First-principles data

## orthorhombic ZnSiAsP in I2₁2₁2₁
the study of doping limits (r2SCAN, against HSE06's band edges) results
depth of the n-type pinning level below the bottom of the conduction band: 0.16 eV
p-type doping limit above the VBM: -0.20 eV
lower of the two doping limits, each measured into the gap from its band edge: -0.20 eV

## orthorhombic Mg₂Pt₅Ge in Pbam, (201)-oriented surface
DFT (r2SCAN) results
remark: on (201), O next to Mg and Pt, H to Pt
E_FS(H₂O dissociation, adjacent fragments, r²SCAN): -0.81 eV

## VW23Rh48 in Pm
DFT (r2SCAN) results
mass density: 14.92 g/cm^3
E_hull (compound itself excluded from the hull): 0 meV atom⁻¹
atomisation energy per atom: 6.51 eV/atom
Fermi-level density of states: 0.44 per eV per atom

## CuGePSe in R3m, (0001) surface
the study of adsorption in HSE06 (starting from r2SCAN's structures) results
ΔE_H* (HSE06): -0.52 eV

## Ra6VO8 in Fm-3m
DFT (r2SCAN) results
B_0: 71 GPa

## tetragonal ZnGaAlS₄ in I4̄, start: r²SCAN
GW (G0W0 from r2SCAN) results
calculated energy band gap: 4.62 eV

## monoclinic Sc₂SnO₅ in C2/c
DD-r2SCANH with spin-orbit coupling results
E_g^dir − E_g (DD-r2SCANH): 0.00 eV

## andalusite (Al₂SiO₅)
hybrid DFT (HSE06) results
calculated energy band gap: 6.83 eV
experimental value: band gap 9.2 eV (andalusite, 300 K, normal-incidence specular reflectance)